Simulation summary

Compound; Symmetry; System; Method; Remark; Result; experimental value
TiAu3; I4/mmm; (100) surface, 8.5 Å film; EAM (force field); -; surface energy 1.1 J/m²; -
orthorhombic GeO4Si; Cmmm, no. 65; Sb incorporated on the Ge sublattice, 1/4 substitution; r²SCAN; -; "lattice constant a 6.125 Å; lattice constant b 6.252 Å; lattice constant c 2.839 Å; mean distance from the doped site to its 6 nearest neighbours 2.038 Å; change in volume per atom 5.987 %"; -
GeSi2C2Sn; P3m1; Bi substituting for Sn (site 2 of 2), 16.7% Bi; r²SCAN; -; density of states within about 0.4 eV of the Fermi level 0.107 states/eV per atom; -
SnMoS4; P-6m2; Se substituting for S (next to 3 Mo), 1 in 16; LDA; doubtful: it includes the strain energy of another functional's geometry; substitution energy 0.3 eV; -
rhombohedral CdPbTe2(11-20) slab; R-3m, no. 166; slab thickness = 9.0 Å; PBE; -; electron affinity 4.1 eV; -
ZrO2; P42/nmc; (100) surface, 9.1 Å film; PBEsol; doubtful: it includes the strain energy of another functional's geometry; surface energy 1.5 J/m²; ZrO2 (tetragonal, P42/nmc): mean surface energy 0.9 J/m² (nanostructure, surface enthalpy, nanocrystalline samples, area from XRD crystallite size, oxide melt solution calorimetry)
hexagonal Ge2Ir3La; P6/mmm, no. 191; -; PBE; -; density of states within about 0.4 eV of the Fermi level 0.333 states/eV per atom; -
NbWSe4; P-6m2; Mo substituting for W, 1 in 4; rVV10; -; substitution energy -0.4 eV; -